According to r2SCAN, an H atom (of a hydroxyl; nearest O at 0.974 and 2.37 Å; its O has Ga at 1.95 Å (which has 4 O), In at 2.29 Å (6 O)) at interstitial H (charge -1; as a hydroxyl; nearest metals Ga at 2.4 Å, In at 2.5 Å, Zn at 2.6 Å, In at 2.7 Å and Zn at 2.7 Å) in amorphous InGaZnO4 (cooled at 270 K/ps) (remark: such values missed their lab check, which had only other elements; a learned potential made the glass; it may ionize in a larger cell; metals trap two of the electrons, and in HSE06 such forms are almost never as stable as charge +1; includes a lasting rearrangement of the glass) has a ²H C_Q of 0.274 MHz and an asymmetry parameter η of the electric field gradient tensor of 0.06.